Calculations on orthorhombic Hf4TlSn2 (#65) with SCAN (remark: doubtful: it includes the strain energy of another functional's geometry) yield an E_mix (ref. Hf4Tl3 and Hf4Sn3, both P6/mmm) of -7.378 meV atom⁻¹.